DFT results

formula, space group, case, theory, defect formation energy at mid-gap [eV]
LuBi3O6, R-3, "point defect Sn_Bi, in the growth regime where the defect forms most readily", r²SCAN with HSE06 band edges, 0.07
Sr3Ge2B6O16, P-1, "Sb on Ge's site, in the growth that favours it most", r²SCAN with HSE06 band edges, 2.09